Sb4SSeTe4 in Pm by DFT-LDA -> calculated lowest direct band-gap energy E_dir 0.245 eV
MoMgZn2 in P4/mmm, No. 123 by WC -> atomic volume 15 Å3/atom
ScSnTe in P4/nmm, No. 129, -0.5% biaxial strain in the (001) plane by HSE -> calculated bandgap energy 0.0 eV
In3GaP4 in P-4m2 by r²SCAN -> formation energy from the elements -0.4 eV per atom
Y2CoNiB2N2 in P-4m2, No. 115 by r²SCAN -> atomic volume 11 Å3/atom
NiCuZnAl in P4mm by r²SCAN -> phonon-limited in-plane resistivity ρab at 300 K 5.774 uOhm cm, phonon-limited resistivity along the c axis at 300 K 6.251 uOhm cm, electron-phonon coupling constant λ 0.285, electron mean free path λ (300 K) 15.54 nm
InGaBAlP4 in Pm, No. 6 by HSE -> calculated bandgap energy 1.2 eV
MgZn4SeTe4 in Imm2, No. 44 by GGA-PBEsol -> atomic volume 28 Å3/atom